Calculations on the reaction HfCl4 → HfCl3* + Cl* at a full inhibitor layer of trichloro(propyl)silane (bound by Si(nPr)Cl3 → SiC3H7Cl* + 2 Cl*; 1.3 per nm²) on bare Ru(0001) (1.57 nm² cell, gas at 10 Pa) with transition-state theory on rev-vdW-DF2//r²SCAN+rVV10 (remark: not checked against measurements; a higher saddle may lie on the way; the inhibitors move aside, over an unknown barrier; with estimated vibrations) yield an Arrhenius E$_{a}$ of the reaction from the adsorbed state at 250 °C of 0.36 eV, a base-10 logarithm of the unimolecular rate constant from the adsorbed state in s⁻¹ at 250 °C of 9.7, a decadic logarithm of the reverse reaction rate constant, k in s⁻¹, at 250 °C of 5.5 and a log10(forward TOF / s⁻¹) at 250 °C, without the back reaction of 4.1.